DFT results

crystal, system, method, enthalpy difference with respect to form 1 of the P63mc structure [meV per atom]
2H-SiC, "at 12 GPa, started as wurtzite", non-SCC DFTB (tight binding), 8.74